Compound  System  Method  Remark  Result
H-passivated Si(110)  reaction BH3(g) + H* → BH2* + H2(g) (exchange with a surface group; the two bonds swap partners) at a surface Si atom, A = 1.25 nm² per surface cell  ωB97M-V//r²SCAN+rVV10  not checked against measurements; a higher saddle may lie on the way; no saddle was found  activation barrier relative to the adsorbed state 0.84 eV
a-GeS2  reaction S-S + HF → S-F + H-S of one molecule with one S-S bond, via the lowest-energy TS located among the bonds studied  r²SCAN on r²SCAN+rVV10 geometries  barely checked against measurements; a learned potential made the glass; probably about 0.2 eV too low, to judge by coupled cluster on molecules  activation energy relative to the molecule's lowest-energy state next to the bond 2.19 eV
Cl-covered Si(001)-2×1, with one Ge atom just under the site  reaction SiH4(g) + Cl* → H* + SiH3Cl(g) (exchange with a surface group; the two bonds swap partners) at a surface Si atom, 2.36 nm² cell  HSE06-D3(BJ)//r²SCAN+rVV10  not checked against measurements  activation barrier relative to the adsorbed state 1.55 eV; transition state energy with respect to the isolated reactants 1.37 eV; Ea,rev (from adsorbed products) 1.35 eV
AlN(10-10) surface terminated by one NH2 per top-layer Al and one H per top-layer N  reaction N-H* + AlMe3 → N-AlMe2* + CH4 (first ligand exchange), A = 0.93 nm² per surface cell  HSE06-D3(BJ)//r²SCAN+rVV10  r2SCAN+rVV10 missed its lab check on barriers; a higher saddle may lie on the way; other bonds change too  activation barrier relative to the adsorbed state 1.15 eV; transition state energy with respect to the isolated reactants -0.39 eV; Ea,rev (from adsorbed products) 0.84 eV
H-covered 4H-SiC(0001)  reaction SiCl2(g) + H* → SiHCl2* (insertion in a surface bond) at a surface Si atom, A = 0.98 nm² per surface cell  rev-vdW-DF2//r²SCAN+rVV10  not checked against measurements  activation barrier relative to the adsorbed state 0.80 eV; transition state energy with respect to the isolated reactants 0.49 eV; activation energy of the reverse reaction 1.56 eV; energetic span δE, max(Ej − Ei) with state j after state i 0.80 eV
amorphous Al2O3 with 7.2 OH per nm²  reaction O-H* + GaCl3 → O-GaCl2* + HCl, 1.11 nm² cell  HSE06-D3(BJ)//r²SCAN+rVV10  r2SCAN+rVV10 missed its lab check on barriers; includes a surface proton's move; one patch of a glass that a learned potential made; other bonds change too; the saddle covers only part of the step; the slab has a lower form  activation energy from the adsorbed state 1.33 eV
OH-terminated amorphous HfO2 (6.7 OH nm⁻²)  reaction C6H13S* → C6H12 + S* + H* at a full inhibitor layer of hexanethiol (bound by HexSH + OH* → C6H13S* + H2O; 4.2 per nm²), A = 1.19 nm² per cell  ωB97M-V//r²SCAN+rVV10  r2SCAN+rVV10 missed its lab check on layers' densities and losses; one patch of a glass that a learned potential made  activation energy barrier 2.54 eV; ΔE_rxn to the adsorbed products 1.07 eV; reaction energy after desorption of the gaseous product 2.14 eV; gaseous product desorption energy 1.07 eV
Cl/Si(001)-(2×1) with ε∥ = +3.0%  reaction Sn (second layer) + Si (top layer) → Sn (top layer) + Si (second layer) (direct exchange between the top two layers; the two bonded atoms swap places directly, with no adatom or vacancy to help), A = 2.51 nm² per surface cell  HSE06-D3(BJ)//r²SCAN+rVV10  not checked against measurements  reaction barrier 3.49 eV; activation energy of the reverse reaction 3.36 eV
α-cristobalite SiO2(101) with a single-silanol density of 4.9 nm⁻²  reaction O-SiH(NMe2)2* + NH2 → O-SiH(NMe2)(NMeCH2)* + NH3 (hydrogen abstraction by a radical; following O-H* + SiH(NMe2)3 → O-SiH(NMe2)2* + HNMe2; the grafted Si is bonded to one O of the surface), in-plane supercell area of 1.63 nm²  HSE06-D3(BJ)//r²SCAN+rVV10 with a CCSD(T) cluster correction  not checked against measurements; depends by tenths of an eV on whether the radical is hydrogen-bonded; depends on whether the radical takes a hydrogen bond  energy barrier relative to the adsorbed reactants 0.51 eV; ETS relative to the separated reactants 0.29 eV; activation barrier for the reverse reaction, starting from the adsorbed products 1.06 eV; effective barrier with desorption included (largest climb from any state to a later one along the reaction path) 0.51 eV
NH2/NH-terminated β-Si3N4(0001) (6.0 and 6.0 nm⁻², respectively)  etch step (*N)2Si(OH)2 + H2O(g) → (*N)Si(OH)3 + *NH (H2O breaking the Si-N back bond; once the site has reacted with 1 H2O; the site also has a dative bond to *NH2), surface area of 1.50 nm² per cell  ωB97M-V//r²SCAN+rVV10  r2SCAN+rVV10 missed its lab check on barriers; a higher saddle may lie on the way; a lower path may exist  activation barrier relative to the adsorbed state 1.26 eV; TS energy relative to separated reactants 0.70 eV
otherwise clean Si(001)-2×1 with one P atom replacing the atom at the nearest equivalent top site not bonded to the site  reaction H* + H* → H2(g) (recombinative desorption) at the two atoms of one dimer (Si-H and Si-H), A = 2.36 nm² per surface cell  HSE06-D3(BJ)//r²SCAN+rVV10  r2SCAN+rVV10 missed its lab check on barriers  reaction barrier 2.53 eV; Ea,rev (from adsorbed products) 0.52 eV
bare Co(0001)  reaction Ru(EtCp)2 → C14H17Ru* + H* (by C-H scission; Ru(EtCp)2 = bis(ethylcyclopentadienyl)ruthenium), 0.84 nm² cell  RPBE//r²SCAN+rVV10  r2SCAN+rVV10 missed its lab check on barriers; a lower, reacted state exists; crowded by its periodic images; the saddle may be that of another motion  activation energy from the adsorbed state 1.28 eV
otherwise H-covered GaN(0001), strained by −3.0% in its plane  reaction NH2* + H* → NH3(g) (recombinative desorption) at two neighbouring top atoms (Ga-NH2 and Ga-H), H on three top atoms in four, 0.99 nm² cell  ωB97M-V//r²SCAN+rVV10  r2SCAN+rVV10 missed its lab check on barriers; the surface rearranged as it relaxed  reaction barrier 2.03 eV; Ea,rev (from adsorbed products) 0.58 eV; overall reaction barrier, maximum energy rise from any state to a subsequent state, including product desorption 3.25 eV
TiN(100) (clean surface)  reaction SiPh(OMe)3 → SiPh(OMe)2* + OMe* (SiPh(OMe)3 = trimethoxy(phenyl)silane), A = 1.16 nm² per cell  RPBE//r²SCAN+rVV10  r2SCAN+rVV10 missed its lab check on barriers; crowded by its periodic images  activation energy from the adsorbed state 0.70 eV; TS energy relative to separated reactants 1.54 eV
(2×1)-reconstructed Ge(100) surface with each dimer atom capped by a single H  etch step (*Ge)GeF3 + HF(g) + H2O(g) → *GeH + GeF4(g) + H2O(g) (HF breaking the last Ge-Ge back bond, with H2O as the proton's relay; once the site has reacted with 2 HF), simulation cell of 1.28 nm²  HSE06-D3(BJ)//r²SCAN+rVV10  r2SCAN+rVV10 missed its lab check on barriers  activation barrier relative to the adsorbed reactants 2.42 eV; barrier height relative to the separated reactants 1.47 eV
clean GaAs(001)-β2(2×4)  reaction H2O(g) → OH* + H* (dissociative adsorption) at the two atoms of one dimer (bare As and bare As), the dimer is a top one, 2.55 nm² cell  ωB97M-V//r²SCAN+rVV10  r2SCAN+rVV10 missed its lab check on barriers  activation barrier relative to the adsorbed state 3.36 eV; transition state energy with respect to the isolated reactants 2.49 eV; activation energy of the reverse reaction 1.43 eV